| Compound | Case | Theory | Remark | H-H distance at the transition state (a bond that the reaction forms) [Å] | Ge-H distance at the transition state (a bond that the reaction breaks, shorter of two) [Å] | Ge-H distance at the transition state (a bond that the reaction breaks, longer of two) [Å] | Lower bound on the transition state's imaginary frequency [cm-1] |
|---|---|---|---|---|---|---|---|
| otherwise clean Si(001)-2×1, with its top two layers of Ge | reaction H* + H* → H2(g) (recombinative desorption) at neighbouring atoms of two dimers in one row (Ge-H and Ge-H), 2.36 nm² cell | r2SCAN+rVV10 | the reference surface relaxed to a lower form | 1.05 | 1.80 | 1.82 | 951 |